Computed values

Calculations on Ni segregant at the coincidence interface between Ir(111) and β-Si₃N₄(0001) (most stable site, solute coverage 1 atom per 1.60 nm², 25:3 coincidence cell, 30° rotation, Si₃N₄ strained 3.2% and 3.2%) with DFT (r2SCAN) (remark: an idealized interface, with no sites tried inside the Si3N4) yield a nearest N neighbor distance of the Ni solute of 2.07 Å, a nearest Si neighbor distance of the Ni solute of 2.55 Å, a nearest Ir neighbor distance of the Ni solute of 2.63 Å, a Bader charge of solute Ni of 0.45 e, a local magnetic moment of the Ni solute from Hirshfeld analysis of 0.71 μB and a V_Vor(Ni solute) of 13.3 Å3.